Simulation summary

crystal; system; method; remark; stable charge with the Fermi level at the VBM of 4H-SiC [e]; stable charge with the Fermi level at the CBM of 4H-SiC [e]
a C dangling bond (backed by three Si) with added NH2 near the interface of SiO2 on the polar faces of 4H-SiC; 0.9 Å into the 4H-SiC from interface 2, the C face, (000-1), of 4H-SiC against SiO2; HISS; "one site in one model; shallow levels aren't counted; a lower structure may be missing"; 1; 0.00